First-principles data

compound	space group	method	result
Ni$_{5}$SnS	P4/mmm, no. 123	r2SCAN meta-GGA	partial DOS of Ni 3d states at E$_{F}$ per eV and Ni atom 0.67; partial DOS of Sn 5s states at E$_{F}$ per eV and Sn atom 0.036; partial DOS of Sn 5p states at E$_{F}$ per eV and Sn atom 0.39; partial DOS of S 3p states at E$_{F}$ per eV and S atom 0.33
ScPSe	P4/nmm, no. 129	r2SCAN meta-GGA	partial DOS of Sc 3d states at E$_{F}$ per eV and Sc atom 0.13; partial DOS of P 3p states at E$_{F}$ per eV and P atom 0.22; partial DOS of Se 4p states at E$_{F}$ per eV and Se atom 0.45